DFT results

## Ca4PtAg3 (Pm)
r2SCAN meta-GGA results
reflectance (λ = 450 nm): 51 %
reflectance (λ = 550 nm): 62 %
reflectance (λ = 633 nm): 61 %
reflectance (λ = 650 nm): 61 %

## Sr2RhAs2 (C2/m)
r2SCAN+rVV10 results
reflectance (λ = 450 nm): 32 %
reflectance (λ = 550 nm): 34 %
reflectance (λ = 633 nm): 38 %
reflectance (λ = 650 nm): 40 %

## Au2PdGa (Fmmm)
r2SCAN meta-GGA results
reflectance (λ = 450 nm): 53 %
reflectance (λ = 550 nm): 58 %
reflectance (λ = 633 nm): 66 %
reflectance (λ = 650 nm): 67 %

## CaNiGa2 (Cmcm)
r2SCAN meta-GGA results
reflectance (λ = 450 nm): 46 %
reflectance (λ = 550 nm): 46 %
reflectance (λ = 633 nm): 55 %
reflectance (λ = 650 nm): 57 %